At the r2SCAN+U level, FeO3S (R-3) shows a ratio of bulk modulus to shear modulus of 2.52, a compressional wave velocity of 5.65 km s⁻¹, a speed of sound (transverse waves) of 2.88 km s⁻¹, an average sound velocity of 3.23 km s⁻¹, a T_D of 416 K and an amorphous limit of the lattice thermal conductivity of 1.2 W/mK.
According to r²SCAN, HNa2O3P (P21/c) has a ratio of bulk modulus to shear modulus of 1.67, a compressional wave velocity of 5.13 km s⁻¹, a speed of sound (transverse waves) of 2.96 km s⁻¹, an average sound velocity of 3.29 km s⁻¹, a T_D of 428 K and an amorphous limit of the lattice thermal conductivity of 1.2 W/mK.
According to r²SCAN, GaGePt4Sc2 (Amm2) (remark: metallic, and in good metals electrons carry most of the heat) has a ratio of bulk modulus to shear modulus of 2.69, a compressional wave velocity of 4.44 km s⁻¹, a speed of sound (transverse waves) of 2.21 km s⁻¹, an average sound velocity of 2.48 km s⁻¹, a T_D of 290 K and an amorphous limit of the lattice thermal conductivity of 0.76 W/mK.
According to r²SCAN, InAlO3 (R-3) has a ratio of bulk modulus to shear modulus of 2.15, a compressional wave velocity of 7.53 km s⁻¹, a speed of sound (transverse waves) of 4.03 km s⁻¹, an average sound velocity of 4.50 km s⁻¹, a T_D of 612 K and an amorphous limit of the lattice thermal conductivity of 1.8 W/mK.
According to r²SCAN, NbMnGe (P-62m) (remark: metallic, and in good metals electrons carry most of the heat) has a ratio of bulk modulus to shear modulus of 1.69, a compressional wave velocity of 5.87 km s⁻¹, a speed of sound (transverse waves) of 3.37 km s⁻¹, an average sound velocity of 3.75 km s⁻¹, a T_D of 448 K and an amorphous limit of the lattice thermal conductivity of 1.1 W/mK.
According to r2SCAN+U, CoF8La2 (C2/m) has a ratio of bulk modulus to shear modulus of 3.50, a compressional wave velocity of 4.89 km s⁻¹, a speed of sound (transverse waves) of 2.22 km s⁻¹, an average sound velocity of 2.51 km s⁻¹, a T_D of 301 K and an amorphous limit of the lattice thermal conductivity of 0.84 W/mK.
At the r²SCAN level, Au3Ga4Si2Sr2 (Cmmm) (remark: metallic, and in good metals electrons carry most of the heat) shows a ratio of bulk modulus to shear modulus of 2.35, a compressional wave velocity of 3.89 km s⁻¹, a speed of sound (transverse waves) of 2.03 km s⁻¹, an average sound velocity of 2.27 km s⁻¹, a T_D of 245 K and an amorphous limit of the lattice thermal conductivity of 0.58 W/mK.
According to r²SCAN, PPtSc (Pnma) (remark: metallic, and in good metals electrons carry most of the heat) has a ratio of bulk modulus to shear modulus of 2.25, a compressional wave velocity of 5.09 km s⁻¹, a speed of sound (transverse waves) of 2.69 km s⁻¹, an average sound velocity of 3.00 km s⁻¹, a T_D of 356 K and an amorphous limit of the lattice thermal conductivity of 0.92 W/mK.
At the r²SCAN level, FePSe (P21/c) shows a ratio of bulk modulus to shear modulus of 1.18, a compressional wave velocity of 7.08 km s⁻¹, a speed of sound (transverse waves) of 4.47 km s⁻¹, an average sound velocity of 4.92 km s⁻¹, a T_D of 601 K and an amorphous limit of the lattice thermal conductivity of 1.5 W/mK.
At the r2SCAN+rVV10 level, Br6Cs2InSc (R-3) shows a ratio of bulk modulus to shear modulus of 5.30, a compressional wave velocity of 2.39 km s⁻¹, a speed of sound (transverse waves) of 0.93 km s⁻¹, an average sound velocity of 1.05 km s⁻¹, a T_D of 94 K and an amorphous limit of the lattice thermal conductivity of 0.21 W/mK.
According to r²SCAN, VW2Cr (P4/mmm) (remark: metallic, and in good metals electrons carry most of the heat) has a ratio of bulk modulus to shear modulus of 2.33, a compressional wave velocity of 5.62 km s⁻¹, a speed of sound (transverse waves) of 2.94 km s⁻¹, an average sound velocity of 3.29 km s⁻¹, a T_D of 406 K and an amorphous limit of the lattice thermal conductivity of 1.1 W/mK.
According to r²SCAN, Hf6GaSn2 (P-62m) (remark: metallic, and in good metals electrons carry most of the heat) has a ratio of bulk modulus to shear modulus of 1.77, a compressional wave velocity of 4.28 km s⁻¹, a speed of sound (transverse waves) of 2.43 km s⁻¹, an average sound velocity of 2.70 km s⁻¹, a T_D of 290 K and an amorphous limit of the lattice thermal conductivity of 0.66 W/mK.
According to r²SCAN, NaCl-type MnN (remark: metallic, and in good metals electrons carry most of the heat) has a ratio of bulk modulus to shear modulus of 1.56, a compressional wave velocity of 7.78 km s⁻¹, a speed of sound (transverse waves) of 4.57 km s⁻¹, an average sound velocity of 5.07 km s⁻¹, a T_D of 721 K and an amorphous limit of the lattice thermal conductivity of 2.1 W/mK.
According to r²SCAN, AuBa2O4Sc (P4/mmm) has a ratio of bulk modulus to shear modulus of 2.68, a compressional wave velocity of 4.63 km s⁻¹, a speed of sound (transverse waves) of 2.31 km s⁻¹, an average sound velocity of 2.59 km s⁻¹, a T_D of 296 K and an amorphous limit of the lattice thermal conductivity of 0.76 W/mK.
According to r²SCAN, CuFeRh4 (P4/mmm) (remark: metallic, and in good metals electrons carry most of the heat) has a ratio of bulk modulus to shear modulus of 2.21, a compressional wave velocity of 5.76 km s⁻¹, a speed of sound (transverse waves) of 3.06 km s⁻¹, an average sound velocity of 3.42 km s⁻¹, a T_D of 431 K and an amorphous limit of the lattice thermal conductivity of 1.2 W/mK.
According to r²SCAN, IrRh3Zn4 (P4/mmm) (remark: metallic, and in good metals electrons carry most of the heat) has a ratio of bulk modulus to shear modulus of 2.34, a compressional wave velocity of 5.20 km s⁻¹, a speed of sound (transverse waves) of 2.71 km s⁻¹, an average sound velocity of 3.04 km s⁻¹, a T_D of 381 K and an amorphous limit of the lattice thermal conductivity of 1.1 W/mK.